Computed values

According to PBEsol, AgZnInTe2Se (P1) has an energy of formation of -0.32 eV/atom. According to r2SCAN, Sc₄BiAs₂Te (Cmmm, No. 65) has an energy of formation of -1.28 eV/atom. According to EV93, CdLa2SiO6 (R-3) has a calculated band gap of 4.06 eV. At the r2SCAN+D3(BJ)-ATM level, RbNaZnS₂ (C2/c, No. 15) shows a mean electron mass of 0.28 m_e.